Re3Co5 (space group No. 25) was studied in DFT-PBEsol, where its cell volume per atom equals 12.0 Å^3/atom.
Ti2SiGe (space group Pmmm) (at 10 GPa) was studied in DFT-r2SCAN, where its average DOS within approximately ±0.2 eV of the Fermi level equals 0.497 states/eV per atom.
PI3 (space group R-3) (at 8 GPa) was studied in rev-vdW-DF2, where its cell volume per atom equals 27.6 Å^3/atom.
Within PET-MAD-S 1.6+D3(BJ) (machine-learned potential), K2TaNbS6 (space group Fm-3m) (remark: without LO-TO splitting) is found to have a maximum zone-center phonon frequency (no LO-TO splitting) of 478 cm-1.